- monoclinic K2P4O11 (C2), wavelength: 1064: crystal optics for second-harmonic generation (r2SCAN's bands, shifted to HSE06's gap) birefringence at 1064 nm 0.037, shortest phase-matching SHG output wavelength 258 nm